Ba4Zn in I4/m / HSE06 hybrid DFT / theoretical VBM–CBM gap: 0.00 eV
CoAu2AgIn in P3m1 / HSE06 hybrid DFT / theoretical VBM–CBM gap: 0.00 eV
Sr2ScSbO6 in I4/m / r2SCAN meta-GGA / theoretical width of the largest electronic gap close to EF: 4.485 eV / theoretical ε(lowest unoccupied) − ε(highest occupied): 4.485 eV
Cs2NaAsBr6 in Fm-3m / HSE06 hybrid DFT / theoretical width of the largest electronic gap close to EF: 3.206 eV / theoretical ε(lowest unoccupied) − ε(highest occupied): 3.206 eV
Pb5SnS3Se3 in P3m1, point defect N_{S} (site 1 of 3), site fraction 1/9 / r²SCAN+rVV10 (remark: doubtful) / total magnetization of the cell: 0.500 μ_B / largest local magnetic moment (spin contribution): 0.063 μ_B
Au3CuGa2(010) surface in Pmmn, 10.7 Å thick film / AM05 / workfunction: 4.28 eV
MgCr3VS8 in R3m, point defect Pb_{Cr}, site fraction 1/6 / TM (remark: doubtful: the moment doesn't fit the electron count, so bands are partly filled on this k-mesh) / theoretical ε(lowest unoccupied) − ε(highest occupied): 0.000 eV
Ag3TeSe2SF in Cm / WC (remark: doubtful: it includes the strain energy of another functional's geometry) / E_form: -0.22 eV/atom